At the r2SCAN level, a neutral Si vacancy in TiWSi (Pnma) (24-atom cell) shows a mean outward shift of the defect site's first shell of neighbours of -0.035 Å and a largest shift of a host atom of 0.101 Å.